Simulation summary

monoclinic HfO2 (P21/c), Ca on Hf's site next to interstitial H, net spin 1 μB at charge +2 and 0 μB at charge +1
functional: DD-r²SCAN
remark: the same atoms are lower as another defect; the host also self-traps holes; such values missed their lab check
vertical photoionization energy for hole emission from charge state +2: 2.12 eV

rutile titania (P42/mnm, tetragonal), copper dopant on a titanium site (Cu(Ti)), spin magnetic moments of 1 and 0 μB in charge states -2 and -3, respectively
functional: DFT-HSE06
remark: depends on the cell's size; such energies were too low in their lab check
vertical optical transition energy for electron ionization at q = -3: 1.29 eV

hexagonal La2O3 (P-3m1), Fe on La's site, net spin 6 μB at charge +3 and 7 μB at charge +2, in a metastable form at charge +3
functional: DFT-r2SCAN
remark: the same atoms are lower as another defect; may be a broken-symmetry spin state; the spin is unsure; a lower electronic state was found; the host also self-traps holes; such energies were too low in their lab check
vertical photoionization energy for hole emission from charge state +3: 1.45 eV

bixbyite In2O3 (Ia-3), F on O's site next to a vacancy of In, on the In site with 6 O neighbours at a mean 2.19 Å, net spin 1 μB at charge +1 and 0 μB at charge 0
functional: DFT-r2SCAN
remark: one charge is never the lowest (negative U); a lower electronic state was found; such energies were too low in their lab check
vertical optical transition energy for electron ionization at q = 0: 1.60 eV

beta-Ga2O3 (C2/m), Se on O's site, on the O site with 4 Ga neighbours at a mean 2.01 Å, net spin 0 μB at charge +4 and 1 μB at charge +3, in a metastable form at charge +3
functional: DD-r²SCAN
remark: it has rearranged away from the named sites; one charge is never the lowest (negative U); an unsure charge correction; such values missed their lab check
vertical optical transition energy for electron ionization at q = +3: 4.79 eV